DFT results

When tavorite lithium iron fluorosulfate is calculated with r²SCAN+U, the average volume per atom is 11.4 Å³/atom.